First-principles data

TPSS gives γ-silicon nitride [Fd3̄m] (remark: doubtful: it includes the strain energy of another functional's geometry) an energy relative to the P31c phase of 104.9 meV/atom.